First-principles data

At the r²SCAN+U+rVV10 level, CaCu₃Tc₄O₁₂ (space group No. 204) shows a calculated band gap of 0.9 eV.